Computed values

Compound; Space group; Case; Theory; Result
Sr₄HfCoO₈; Cmmm; neutral interstitial oxygen, 28-site supercell; vdW-DF-C09; calculated gap between filled and empty levels 0.000 eV
Gd2O3; Ia-3; P substituting for O, 1 in 24; HISS; "calculated gap between filled and empty levels 2.360 eV; net spin moment of the cell 113 μB; largest spin moment on one atom 6.936 μB"
alpha-La₂W₂O₉; -; arsenic replacing tungsten (5-fold site), site fraction 1/4; r2SCAN meta-GGA; calculated gap between filled and empty levels 1.082 eV
CsNa2Bi; P-3m1; Se substituting for Bi, 1 in 8; r2SCAN meta-GGA; calculated gap between filled and empty levels 0.000 eV
In2PBi; I-42d; Sn substituting for Bi, 1 in 8; AK13; calculated gap between filled and empty levels 0.000 eV
In₇AlAs₅Sb₃; Pm; neutral indium monovacancy (site 7 of 7), 32-site supercell; PBEsol+D3(BJ); calculated gap between filled and empty levels 0.000 eV
ordered Sn₀.₁₂₅Ge₀.₄₃₇₅Si₀.₄₃₇₅; Pm; antimony replacing tin (next to 3 Ge and 1 Si), site fraction 1/4; HSE06 hybrid DFT; calculated gap between filled and empty levels 0.000 eV
Sn4Ge9Si3; P1; -; SG4; calculated gap between filled and empty levels 0.000 eV